{"formula": "palladium silicide", "sg": "P-62m", "case": "Au_Si defect, lowest-energy inequivalent site, rich limits bounded by the elemental phases or spontaneous vacancy formation, competing compounds not considered", "xc": "RPBE on r2SCAN geometries", "remark": "not checked against measurements", "defect formation energy of dissolved Au, Pd-rich chemical potentials, bulk Au reference [eV]": -0.28, "defect formation energy of dissolved Au, Si-rich chemical potentials, bulk Au reference [eV]": 1.71}
{"formula": "Si₂N₂O/Si(001)", "case": "Si atom (bonded to 2 N at 1.74 to 1.76 Å and 2 Si at 2.29 to 2.43 Å; 1.0 Å from the defect's centre; 2.6 Å into the amorphous Si2N2O from the interface) at an N vacancy (charge -1; 3.2 Å into the amorphous Si2N2O from the interface) in a stack", "xc": "HSE06 ΔSCF", "remark": "atoms' shifts narrowly missed their lab check; one small model of the interface; the frozen core made Si's shifts 12% too large in test molecules; includes this model's interface dipole", "binding-energy shift of the Si 2p photoemission line from its mean position in the defect-free Si interior [eV]": 1.16}
{"formula": "Mo(OH)Cl₄* → MoOCl₄* + H* on the Si-terminated Mo₅Si₃(110) surface", "xc": "rev-vdW-DF2", "stretched O-H bond length in the TS geometry (bond breaking) [Å]": 1.38, "magnitude of the TS imaginary frequency with the slab atoms held fixed [cm^-1]": 1360, "net QTAIM charge on the adsorbate in the transition state [e]": -2.17, "ΔZPE‡ (forward) [eV]": -0.17}
{"formula": "(100)-oriented barium zirconate surface", "sg": "Pm-3m", "case": "cubic perovskite structure, 16.8 Å slab, relaxed in the 1×1 cell, cut between atomic planes 2.10 Å apart, with Zr and O outermost on one side and Ba and O on the other, on the side cut with Zr and O outermost, for the Ba atom 1.93 Å below the outermost atom", "xc": "r2SCAN", "remark": "may depend on the slab's thickness", "outward displacement from the ideal bulk position [Å]": 0.09, "magnitude of the lateral shift from the unrelaxed bulk position [Å]": 0.00, "net Bader charge [e]": 1.57, "closest Ba-O contact [Å]": 2.851}